Computed values

According to r²SCAN, cubic HfPtSi (F-43m) has an elastic constant C44 of 90.44 GPa.
According to PET-OMat-S (machine-learned potential), tetragonal Pb4SnSe5 (I4/mmm) (biaxially strained by +3% in the (001) plane, cell otherwise fixed) has an energy relative to the unstrained cell of 18.06 meV/atom and a mean in-plane stress, positive in tension of 3.068 GPa.
At the PET-OMat-S (machine-learned potential) level, Sc2VS4Cl2 (I4/mmm) shows a lowest optical phonon at the zone centre (negative if imaginary) of -87.38 cm⁻¹.
According to MACE-MPA-0 (machine-learned potential), hexagonal TiAl (titanium aluminide) (P-6m2) (under biaxial strain of -3% in the (0001) plane) has a volume of 15.8 Å³ per atom.
According to PBEsol, tetragonal CaIn2Si2 (P4mm) (under biaxial strain of +3% in the (001) plane) has a lattice constant a of 4.480 Å, a lattice constant c of 7.014 Å, a density of 3.845 g/cm³, a mean distance to the nearest neighbour of 2.790 Å, a shortest distance from Si to its first shell of neighbours of 2.705 Å and a longest distance from Si to its first shell of neighbours of 3.250 Å.
According to LDA, LaMnRuSi2 (I-4m2) (+3% uniaxial strain along [100]) has a net moment of 0.45 μB per atom.
According to optB88-vdW, hexagonal GaS (gallium(II) sulfide) (P6_3mc) has a hole mass (harmonic mean over directions) of 0.388 m_e.
At the r²SCAN level, Pt2Al3 (P-3m1) (at 15 GPa) shows a change in volume of -7.189 %.
At the PET-MAD-S 1.6 (machine-learned potential) level, monoclinic InGa2AlP4 (Cm) (biaxially strained by +2% in the (010) plane, cell otherwise fixed) shows an energy relative to the unstrained cell of 9.459 meV/atom and a mean in-plane stress, positive in tension of 3.376 GPa.
According to PBEsol, RuFe2Pt (P4/mmm) (+1% biaxial strain in the (001) plane) has a lattice constant a of 3.867 Å, a lattice constant c of 3.463 Å, a density of 13.08 g/cm³, a mean distance to the nearest neighbour of 2.595 Å, a shortest distance from Fe to its first shell of neighbours of 2.595 Å and a longest distance from Fe to its first shell of neighbours of 2.734 Å.
At the r²SCAN level, zinc-blende GaAs (F-43m) shows a shear modulus (Hill average) of 47.03 GPa, a Young's modulus (Hill average) of 116.5 GPa, an elastic constant C11 of 118.4 GPa, an elastic constant C12 of 52.12 GPa and an elastic constant C44 of 59.46 GPa. As measured, it has a shear modulus of 46.6 GPa, a Young's modulus of 123 GPa, a C11 of 118.8 GPa (zinc blende), a C12 of 53.8 GPa (zincblende, 300 K, recommended value) and a C44 of 59 GPa (zincblende).
According to HSE03, cubic Mn3GaN (manganese gallium nitride) (Pm-3m) has a largest spin moment on one atom of 2.876 μB. When it is measured, the ordered moment is 2.34 μB (cubic, for Mn, 4.2 K).